Within PET-OMat-S (machine-learned potential), ZnSm2Y (space group P4mm) is found to have an elastic constant C44 of 31.31 GPa, a Poisson's ratio (Hill average) of 0.257, a longitudinal speed of sound in a polycrystal of 3.290 km/s, a transverse speed of sound in a polycrystal of 1.882 km/s and an elastic Debye temperature of 203.6 K.
Within r2SCAN meta-GGA, orthorhombic Zn₃SSeTe (space group Imm2, no. 44) is found to have a mean electron mass of 0.14 electron masses.
Experimentally, unstrained AgGaSe2 (chalcopyrite, I-42d) has a band gap of 1.8 eV (298 K). Within HSE06 hybrid DFT, chalcopyrite AGSe (+1.6% uniaxial strain along [110]) is found to have a calculated band gap of 1.39 eV.
monoclinic InCd₂AuSe₄ (space group Cm, no. 8) was studied in r2SCAN meta-GGA, where its volume equals 28.3 Å³ per atom.
trigonal GaCaGeH (space group P3m1, no. 156) was studied in PBEsol on HSE06 bands+SOC, where its electron mobility at 300 K (mean over directions) equals 197.0 cm²/(V s), its electron mobility at 300 K (in the basal plane) equals 267.5 cm²/(V s), its electron mobility at 300 K (along c) equals 56.06 cm²/(V s), its hole mobility at 300 K (mean over directions) equals 454.8 cm²/(V s), its hole mobility at 300 K (in the basal plane) equals 591.7 cm²/(V s) and its hole mobility at 300 K (along c) equals 180.9 cm²/(V s).
Al4N2PAs (space group I-4) was studied in r2SCAN meta-GGA, where its calculated smallest direct gap equals 1.912 eV.
Within HSE06 hybrid DFT, YInGa (space group P3m1) (remark: doubtful: it relaxed to a cell whose proportions differ from the given one's by over 8%) is found to have an elastic constant C13 of 53.49 GPa, an elastic constant C33 of 45.19 GPa, an elastic constant C44 of 55.77 GPa, a Poisson's ratio (Hill average) of 0.255, a longitudinal speed of sound in a polycrystal of 3.886 km/s and a transverse speed of sound in a polycrystal of 2.230 km/s.
In the lab, SnO2 (tetragonal, P42/mnm) shows a refractive index of 1.997 (293 K). Within HSE06+BSE, α-PbO2-type stannic oxide is found to have a refractive index at 589 nm with excitons of 2.154.
Within PET-OMat-S (machine-learned potential), tetragonal CuCo₂Ti₃ (space group P4/mmm, no. 123) (remark: without LO-TO splitting) is found to have a top optical phonon of 278 cm⁻¹.
Within r2SCAN+D3(BJ), Hf3TeS2H3Br3 (space group Cm) is found to have a mean distance from S to its 6 nearest neighbours of 2.593 Å and a mean distance from Te to its 6 nearest neighbours of 2.880 Å.
Within PBEsol+U, orthorhombic NbCs₃O₂S₂ (space group Imm2, no. 44) is found to have a volume of 34.3 Å³ per atom.
Within WC, SnCdHgZnS4 (space group Pm) is found to have a mean electron mass of 0.41 electron masses.
Within DFT (PBEsol), triclinic TaCsOBrCl₃ (space group P1, no. 1) is found to have a bulk modulus of 10 GPa.
rhombohedral GaYCO (space group R-3m, no. 166) was studied in DFT (PBEsol), where its elastic Debye temperature equals 572.6 K.
Within evGW@r2SCAN, Cs2Na2HgAs2 (space group R-3m) is found to have a calculated band gap of 1.81 eV.
trigonal Cd₂Pb₄Se₅Te (space group P-3m1, no. 164) was studied in HSE06 hybrid DFT (remark: doubtful: it includes the strain energy of another functional's geometry), where its energy of formation equals -0.57 eV per atom.